DFT results

Within r2SCAN, IrRu3 (space group P63/mmc) is found to have a theoretical density of 15.07 g/cm³, an avg. NN distance r_NN of 2.654 Å, an a-axis length of 5.420 Å, a c of 4.293 Å and an average nearest-neighbor distance at the 12-coordinate Ir site of 2.686 Å. Within HSE12s, GaAlTe3 (space group Cc, no. 9) (+2% (100) biaxial strain) is found to have an average volume per atom of 33.4 Å3/atom.